First-principles data

| Formula | Case | Functional | avg. Hf bond length, mid-domain [angstrom] | avg. Hf bond length, DW region [angstrom] | Mean bond length of Hf at the moving wall's transition state [angstrom] |
|---|---|---|---|---|---|
| 180-degree domain wall lying in (110) in ferroelectric Pca21 HfO2 | with the tetragonal pattern reversed and the polar layers shifted by half a cell | r²SCAN+rVV10 | 2.143 | 2.146 | 2.151 |